Task: estimate the HSE06 result for hexagonal GaCuZr (P63/mmc) (r2SCAN-relaxed structure) (remark: the lattice has imaginary phonons at 295 K in one or more functionals).
Answer: ⟨v_F⟩ 5.11 ×10⁵ m/s

Task: estimate the r²SCAN+rVV10 result for the reaction Si (adatom) + Sb (top layer) → Si (top layer) + Sb (adatom) (an adatom's exchange into the top layer) on clean Si(001)-2×1, with its top layer of Sb (2.36 nm² cell).
Answer: lower bound on the imaginary frequency of the transition state 77 1/cm

Q: What does B3LYP-D4/C-PCM give for the second intermediate in the aqueous cleavage of the Ge-Ge bond of Ge(OGeH3)3-GeH3 (a cluster model of germanium under its native oxide) by OH⁻ (3 further explicit waters, etchant at 1 mol/L, associative path; at this point: with the bond broken and a new group on the center)?
A: The Ge-Ge bond distance (bond to the leaving group) is 4.135 Å.

Task: estimate the RPBE//r²SCAN+rVV10 result for the reaction SiCl4(g) + H* → SiCl3* + HCl(g) (exchange with a surface group; the two bonds swap partners) at a surface Si atom on H-covered Si(110) (1.25 nm² cell) (remark: not checked against measurements).
Answer: ΔE_ads before reaction (negative if bound) 0.15 eV, reaction energy ΔE, separated reactants → separated products 1.14 eV, E(adsorbed products) − E(separated reactants), before desorption 1.20 eV and desorption energy of the gas-phase product -0.07 eV

Task: estimate the r2SCAN result for interstitial F in InGaZnO4 (P2/m) (Ga and Zn ordered in rows, charge -1) (remark: such values missed their lab check).
Answer: initial-state O 1s BE shift vs. pristine bulk (2-atom average, 2.4 Å from defect center, 3rd highest value of 3 site types there) -0.86 eV, initial-state O 1s core-level binding energy shift relative to the pristine crystal for an atom 2.4 Å from the defect center (2nd highest value among 3 inequivalent site types at that distance) -0.78 eV, O 1s E_B(defective) − E_B(pristine), initial state only, 3-atom average for the highest-valued of 3 kinds of site at 2.4 Å from the defect centre -0.48 eV, initial-state O 1s core-level binding-energy shift relative to the perfect crystal (single atom 3.4 Å from the defect center, lower value of the 2 inequivalent sites at that distance) -0.48 eV, O 1s BE(defective) − BE(pristine), initial state only, single atom, higher-valued of 2 kinds of site at 3.4 Å from the defect centre -0.19 eV and initial-state chemical shift of the oxygen 1s binding energy for one atom 3.6 Å from the centre of the defect, referenced to the perfect lattice -0.40 eV

Task: estimate the rev-vdW-DF2//r²SCAN+rVV10 result for the reaction O-H* + SiMe3(OMe) → O-SiMe3* + MeOH (first ligand exchange) on amorphous SiO2 surface bearing 4.1 OH groups per nm² (1.45 nm² simulation cell) (remark: not checked against measurements; one patch of a glass that a learned potential made).
Answer: ΔE_ads before reaction (negative if bound) -0.98 eV, reaction energy ΔE, separated reactants → separated products -0.43 eV, E(adsorbed products) − E(separated reactants), before desorption -0.76 eV and desorption energy of the gas-phase product 0.32 eV

Q: What does r²SCAN ΔSCF on r²SCAN+rVV10 geometries give for a Ti atom (in Cl3Ti; bonded to 3 Cl, and to 2 O of the surface) of the adsorbed product of the step O-H* + TiCl4 → O-TiCl3* + HCl on hydroxylated anatase TiO2(001), with 4.7 terminal OH per nm² (coverage 0.78 per nm²) (remark: its lab check passed, but had no case like this; the real surface's full reconstruction is left out; the product may have lower forms; less sure, as electrons probably drifted into a level that the hole pulls down; less sure for a transition metal in a compound)?
A: The Ti 2p3/2 BE shift from the substrate signal is -0.12 eV and the Ti 2p3/2 final-state shift vs. the substrate line is 0.28 eV.

Task: estimate the ωB97M-V//ωB97X-D3(BJ) result for the gas-phase dissociation IrCp(cod)⁺ → Ir(cod) + Cp⁺ (cod: 1,5-cyclooctadiene) (remark: not checked against measurements).
Answer: dissociation energy at 0 K 6.69 eV